Simulation summary

the reaction Rh(acac)2* → Rh(acac)* + acac* on Rh(211), acac: acetylacetonate / harmonic transition-state theory on r2SCAN+rVV10//rev-vdW-DF2 (remark: the same calculation in rev-vdW-DF2 missed its lab check on barriers; the slab's lower magnetic state isn't used) / lg(k_fwd/s⁻¹) at 200 °C 8.3 / lg(k_fwd/s⁻¹) at 300 °C 9.1 / lg(k_fwd/s⁻¹) at 400 °C 9.7 / log₁₀(k_−1/s⁻¹), reverse step, per site with θ = 1 for each reacting adsorbate, T = 300 °C 6.0
glassy Ga2O3, H atom (neighbours Ga at 1.56 Å (which has 3 O), Ga at 1.97 Å (4 O); nearest O at 2.19 and 2.55 Å) at an O vacancy holding two H (charge 0; as two H on metals; the missing O was bonded to 4 Ga; nearest metals Ga at 1.8 Å, Ga at 2.1 Å, Ga at 2.2 Å, Ga at 2.3 Å and Ga at 3.2 Å) / LAK on r2SCAN geometries (remark: such values missed their lab check, which had only other elements; a learned potential made the glass) / ²H quadrupole coupling constant C_Q 0.086 MHz / quadrupolar asymmetry parameter η_Q 0.31
extra Ru atom in organosilicate glass (SiCOH) with CH2 as a quarter of its bridges, mean over cells' lowest sites / PBEsol on r2SCAN geometries (remark: not checked against measurements; the glass is a bond-switching model; an electronic state is unsure; this method may prefer other sites; inside a band) / (3+/2+) CTL above the VBM -0.83 eV
α-cristobalite SiO2(101) with 4.9 single silanols per nm², reaction O-Si(nPr)(OMe)2* + H2O + H2O → O-Si(nPr)(OH)(OMe)* + MeOH + H2O (co-reactant's ligand exchange; following O-H* + Si(nPr)(OMe)3 → O-Si(nPr)(OMe)2* + MeOH; the grafted Si is bonded to one O of the surface), 1.63 nm² cell / HSE06-D3(BJ)//r2SCAN+rVV10 (remark: not checked against measurements) / E_coads of both molecules before reaction, negative = bound -1.18 eV / E_rxn (separated products vs. separated reactants) 0.03 eV / reaction energy from separated reactants to separated products, best site found -0.04 eV / reaction energy from separated reactants to adsorbed products, before desorption -0.93 eV / total desorption energy of the two gaseous products 0.96 eV
gaseous Mo(C5H8N2)2(C5H7N2)2(NtBu)2 (C5H8N2 has SMILES Cc1cc(C)[nH]n1, C5H7N2 has SMILES Cc1cc(C)[n-]n1), from the crystal with space group Pc, 2 formula units per primitive cell / rev-vdW-DF2 / electric dipole moment 1.83 D / average Mo-N bond distance 2.097 Å
O-covered TiN(111) (1 ML O in the sites the next N layer would occupy), 1/3 of the O carrying H, pentakis(dimethylamido)tantalum adsorbed, 0.93 nm² cell / transition-state theory on optB88-vdW//r2SCAN+rVV10 (remark: not checked against measurements) / E_a(molecular desorption, 250 °C) in the Arrhenius rate law 1.22 eV / 150 °C rate constant for desorption as the intact molecule, as log10(k/s⁻¹) 4.5 / 250 °C rate constant for desorption as the intact molecule, as log10(k/s⁻¹) 7.3 / 350 °C rate constant for desorption as the intact molecule, as log10(k/s⁻¹) 9.2 / 450 °C rate constant for desorption as the intact molecule, as log10(k/s⁻¹) 10.5
amorphous 1:4:1 indium-gallium-zinc oxide, O atom (bonded to 2 Ga and 1 Zn; 3.51 Å from the defect) at interstitial H (charge -1; as a hydroxyl; nearest metals Ga at 2.4 Å, Ga at 2.4 Å, Ga at 2.4 Å, Ga at 2.5 Å and Ga at 2.8 Å) / LAK on r2SCAN geometries (remark: such values missed their lab check; a learned potential made the glass; it may ionize in a larger cell; metals trap two of the electrons, and in HSE06 such forms are almost never as stable as charge +1) / NQCC C_Q for ¹⁷O 5.22 MHz
reaction Ru(acac)3* → Ru(CH3C(O)CHC(CH2)O)(acac)2* + H* on Ru(0001) precovered with 5.0 H per nm², 1.59 nm² cell, acac: acetylacetonate / RPBE//rev-vdW-DF2 (remark: the search may have missed a lower arrangement of the layer; the reactant is unbound in this method, so this means little) / activation energy from the adsorbed reactant 0.25 eV